Computed values

Mn2Be17 (R-3m, rhombohedral) by PBE -> net magnetization 0.23 μB per atom
KSrAu2Si2 (P-6m2, hexagonal) by r2SCAN -> modulus of rigidity 20 GPa, modulus of elasticity in tension 53 GPa
Co2O3 (C2/m) by r2SCAN -> calculated density 5.72 g/cc, energy relative to competing phases 96 meV per atom, cohesive energy Ec 4.82 eV/atom [measured: Co2O3 (hexagonal): density 5.18 g/cm³]
URhGe2 (Immm, orthorhombic) by r2SCAN -> theoretical band-gap energy 0.00 eV